F_O in amorphous In-Ga-Zn-O (In:Ga:Zn = 2:3:1), on a fourfold O site with Ga (1.95, 2.12 Å) and In (2.13, 2.30 Å) neighbors in the pristine host, Fermi energy at the conduction band edge, with respect to ½F₂ and ½O₂; DFT-HSE06 (remark: a learned potential made the glass; not checked against measurements; one site in one model); energy required to form the defect in charge state +1 -0.66 eV; energy required to form the defect in charge state -1 0.20 eV
CF adsorbed on the Co(0001) surface; r2SCAN+rVV10//rev-vdW-DF2 (remark: the same calculation in rev-vdW-DF2 missed its lab check); E_form (ref. CH₄(g), HF(g), H₂(g)) 2.03 eV
AlH(acac) adsorbed on Al-terminated RuAl(100), acac: acetylacetonate; rev-vdW-DF2 (remark: this method missed its lab check); formation energy taking Al(s), CH₄(g), H₂O(g) and H₂(g) as the reference states 1.76 eV
atomic H adsorbed on Al/Ni-terminated NiAl(110) precovered with 6.4 Al(CH3) per nm², in-plane cell area 0.94 nm²; optB88-vdW//rev-vdW-DF2 (remark: the same calculation in rev-vdW-DF2 missed its lab check on clean surfaces); formation energy E_f with respect to gaseous H₂ -0.01 eV; ΔE_ads relative to the clean surface (positive = weaker adsorption) 0.23 eV
Al(CH₃)₃Br adsorbed on the Mo(110) surface; optB88-vdW//rev-vdW-DF2 (remark: the same calculation in rev-vdW-DF2 missed its lab check; an adsorbate has partly split; a pose with a barely broken bond is lower; some starts fell apart, so it may be short-lived); formation energy taking Al(s), HBr(g), CH₄(g) and H₂(g) as the reference states -1.26 eV
TiH(NH)* on N/Ti-terminated TiN(100); RPBE//rev-vdW-DF2 (remark: the same calculation in rev-vdW-DF2 missed its lab check); formation energy relative to Ti(s), NH₃(g) and H₂(g) 0.40 eV
interstitial N₂ in an amorphous In–Ga–Zn oxide with atomic ratio In:Ga:Zn = 2:2:1, at the edge of a void, where it stays intact as N₂ at net charge 0, one N attached to Zn at 2.25 Å and the other with no metal neighbor, electron chemical potential at the CBM, N₂ gas reservoir; DFT-HSE06 (remark: a learned potential made the glass; not checked against measurements; without dispersion; one site in one model; includes a lasting rearrangement of the glass); energy required to form the defect in charge state 0 1.12 eV
molecule of H₂ occupying an interstice in an amorphous oxide of Ga and Zn in the atomic ratio 1:2, mean of sites neighboring voids, ε_F at the CBM, chemical potential set by H₂ gas; DD-PBE0 (remark: a learned potential made the glass; not checked against measurements); ΔE_f of undissociated H₂ in the 0 charge state 0.06 eV
CH₃C(CH₃)N adsorbed on the W(110) surface; RPBE//rev-vdW-DF2 (remark: the same calculation in rev-vdW-DF2 missed its lab check); E_form (ref. CH₄(g), NH₃(g), H₂(g)) 2.02 eV
P* on Ir(111); optB88-vdW//rev-vdW-DF2 (remark: the same calculation in rev-vdW-DF2 missed its lab check); formation energy relative to PH₃(g) and H₂(g) -2.27 eV
self-trapped holes (a peroxide at charge +2) in amorphous In-Ga-Zn oxide (In:Ga:Zn = 2:1:2), on atoms within a few Å of an O site at the top of the valence band, originally bonded to Zn at 1.98 Å, In at 2.13 Å, In at 2.14 Å, Fermi level at the conduction band minimum, against the perfect film; DD-PBE0 (remark: a learned potential made the glass; not checked against measurements, and a related check on crystals missed; a single hole may be bound too weakly; one site in one model; includes a lasting rearrangement of the glass); energy required to form the defect in charge state +1 1.89 eV
V_S near the interface of amorphous HfO₂ deposited on monolayer WS₂, 1.5 Å into the monolayer WS2 from interface 2, at a site bonded to 3 W, Fermi level at the VBM of monolayer WS2, against orthorhombic S8; HISS (remark: one site in one model; not checked against measurements); formation energy of the 0 charge state 3.29 eV; formation energy of the -1 charge state 4.78 eV; formation energy of the -2 charge state 7.06 eV